First-principles data

Within HSE06, an As dangling bond (backed by one Al, one Ga and one In) with S in place of the As near the interface of Al2O3 on As-terminated In0.5Ga0.5As(001) (1.1 Å into the In0.5Ga0.5As from interface 1, the upper As-terminated (001) face of In0.5Ga0.5As against Al2O3) (remark: one site in one model; shallow levels aren't counted) is found to have a stable charge across the gap of In0.5Ga0.5As of 0.00 e.